Calculated properties

In-doped wurtzite GaN with In on 33.3% of cation sites, (0001) film, in-plane biaxial strain +3%, a single quasi-random Ga<sub>32</sub>In<sub>16</sub>N<sub>48</sub> configuration / LDA (remark: not checked against measurements) / piezoelectrically stiffened longitudinal sound velocity along the c axis 6.78 km s⁻¹
scandium-doped wurtzite GaN (25% of cation sites) with dopants filling consecutive basal planes in turn, relaxed lattice, Ga<sub>36</sub>Sc<sub>12</sub>N<sub>48</sub> simulation cell / PBEsol (remark: not checked against measurements) / piezoelectrically stiffened longitudinal sound velocity along the c axis 7.63 km s⁻¹
Sc-doped wurtzite GaN with Sc on 16.7% of cation sites, zero pressure, one Ga<sub>40</sub>Sc<sub>8</sub>N<sub>48</sub> SQS / r2SCAN (remark: not checked against measurements) / piezoelectrically stiffened longitudinal sound velocity along the c axis 7.59 km s⁻¹
(Li, In)-codoped w-ZnO with Li on 16.7% and In on 16.7% of cation sites, zero pressure, one Zn<sub>32</sub>Li<sub>8</sub>In<sub>8</sub>O<sub>48</sub> SQS / LDA (remark: not checked against measurements; the gap is narrow, which makes responses unsure) / piezoelectrically stiffened longitudinal sound velocity along the c axis 5.52 km s⁻¹
Ca-doped wurtzite ZnO with Ca on 8.33% of cation sites, (0001) film, in-plane biaxial strain -2%, a single quasi-random Zn<sub>44</sub>Ca<sub>4</sub>O<sub>48</sub> configuration / LDA (remark: not checked against measurements) / piezoelectrically stiffened longitudinal sound velocity along the c axis 6.76 km s⁻¹
Lu-doped wurtzite GaN with Lu on 16.7% of cation sites, zero pressure, one Ga<sub>40</sub>Lu<sub>8</sub>N<sub>48</sub> SQS / r2SCAN (remark: not checked against measurements) / piezoelectrically stiffened longitudinal sound velocity along the c axis 6.67 km s⁻¹
wurtzite AlN with Sc on 50% of the cation sites, with the dopants confined to every second basal plane, stress-free, Al24Sc24N48 cell / r2SCAN / piezoelectrically stiffened longitudinal sound velocity along the c axis 8.41 km s⁻¹
wurtzite Al0.75Sc0.25N with Zn on 2.08% of the cation sites and O on 2.08% of the anion sites, stress-free, one quasi-random Al35Sc12ZnN47O cell / LDA / piezoelectrically stiffened longitudinal sound velocity along the c axis 9.03 km s⁻¹
Ti-substituted wurtzite ZnO (cation-site fraction 4.17%) with compensating cation vacancies (cation-site fraction 4.17%), zero pressure, one Zn<sub>44</sub>Ti<sub>2</sub>O<sub>48</sub> SQS / PBEsol (remark: not checked against measurements) / piezoelectrically stiffened longitudinal sound velocity along the c axis 5.98 km s⁻¹
wurtzite Al<sub>0.67</sub>Sc<sub>0.33</sub>N doped with Mg on 12.5% of cation sites and charge-compensated by vacancies on 4.17% of the N sites, zero pressure, one Al<sub>26</sub>Sc<sub>16</sub>Mg<sub>6</sub>N<sub>46</sub> SQS / r2SCAN / piezoelectrically stiffened longitudinal sound velocity along the c axis 8.13 km s⁻¹
wurtzite AlN with Ca on 16.7% of the cation sites and Hf on 16.7% of the cation sites, (0001) film at +1% biaxial strain, one quasi-random Al32Ca8Hf8N48 cell / r²SCAN+rVV10 (remark: not checked against measurements) / piezoelectrically stiffened longitudinal sound velocity along the c axis 7.18 km s⁻¹
(Zn, Zr)-codoped w-GaN with Zn on 8.33% and Zr on 8.33% of cation sites, (0001) film, in-plane biaxial strain -2%, a single quasi-random Ga<sub>40</sub>Zn<sub>4</sub>Zr<sub>4</sub>N<sub>48</sub> configuration / r²SCAN+rVV10 (remark: not checked against measurements) / piezoelectrically stiffened longitudinal sound velocity along the c axis 7.84 km s⁻¹
Mg-doped wurtzite ZnO with Mg on 33.3% of cation sites, (0001) film, in-plane biaxial strain +3%, a single quasi-random Zn<sub>32</sub>Mg<sub>16</sub>O<sub>48</sub> configuration / PBEsol (remark: not checked against measurements) / piezoelectrically stiffened longitudinal sound velocity along the c axis 5.96 km s⁻¹
Y-doped wurtzite GaN with Y on 8.33% of cation sites, (0001) film, in-plane biaxial strain -2%, a single quasi-random Ga<sub>44</sub>Y<sub>4</sub>N<sub>48</sub> configuration / r2SCAN (remark: not checked against measurements) / piezoelectrically stiffened longitudinal sound velocity along the c axis 7.77 km s⁻¹
La-doped wurtzite Al<sub>0.67</sub>Sc<sub>0.33</sub>N with La on 4.17% of cation sites, zero pressure, one Al<sub>30</sub>Sc<sub>16</sub>La<sub>2</sub>N<sub>48</sub> SQS / r2SCAN / piezoelectrically stiffened longitudinal sound velocity along the c axis 8.39 km s⁻¹
In-doped wurtzite Al<sub>0.75</sub>Sc<sub>0.25</sub>N with In on 2.08% of cation sites, zero pressure, one Al<sub>35</sub>Sc<sub>12</sub>InN<sub>48</sub> SQS / r2SCAN / piezoelectrically stiffened longitudinal sound velocity along the c axis 9.25 km s⁻¹